Computed values

| crystal | symmetry | case | method | result |
|---|---|---|---|---|
| 2H-molybdenum sulfoselenide | P63mc, #186 | S vacancy (V_S) | r²SCAN+rVV10 with HSE06 band edges | transition level above valence band (0/-1) 1.00 eV; transition level below conduction band (0/-1) 0.37 eV |
| chalcopyrite MgSiAs2 | I-42d | interstitial As | HSE06 | transition level above valence band (+2/+1) 0.21 eV; transition level below conduction band (+2/+1) 1.60 eV; transition level above valence band (+1/0) 0.88 eV; transition level below conduction band (+1/0) 0.93 eV; transition level above valence band (0/-1) 1.00 eV; transition level below conduction band (0/-1) 0.81 eV |
| Pt2CrS6 | C2/m, #12 | - | r²SCAN+rVV10 | magnetisation 0.17 T; spin polarisation at Fermi level 35 % |
| Hf3SnO8 | P2, #3 | Hf vacancy (V_Hf), 1a site at (0, 0, 0) | r²SCAN with HSE06 band edges | zero phonon line (electron capture at charge -3) 3.20 eV; relaxation energy (electron capture at charge -3) 1.49 eV; mean phonon energy (electron capture at charge -3) 56 meV; lower bound on the Huang Rhys factor (electron capture at charge -3) 26.8; classical barrier to nonradiative capture (electron capture at charge -3) 0.49 eV; emission peak if radiative (electron capture at charge -3) 1.71 eV |
| D03 Cu3Al | - | (111) face, half a plane of Cu termination above Cu and Al | r²SCAN | work function 4.46 eV |
| Ca3AsN | Pnma | O on As's site, in the growth that favours it most | r²SCAN with HSE06 band edges | formation energy with Fermi level at valence band top (charge +1) 1.05 eV; formation energy with Fermi level at valence band top (charge 0) 2.17 eV; formation energy with Fermi level at valence band top (charge -1) 3.68 eV |
| NiIrF6 | P-31c, #163 | (0001) face, half a plane of Ni termination above 3 F | r²SCAN | moment within spheres of topmost atoms (Ni) 1.69 μB; moment within spheres of topmost atoms (Ir) 0.48 μB |
| CdZnSe2 | R3m | In on Cd's site | r²SCAN+rVV10 with HSE06 band edges | transition level above valence band (+1/0) 1.71 eV; transition level below conduction band (+1/0) 0.02 eV |